Computed values

Within r²SCAN+SOC, the La-Cu compound La3Cu (Pnma) is found to have a DOS within ~0.4 eV of E_F of 1.173 states/eV per atom.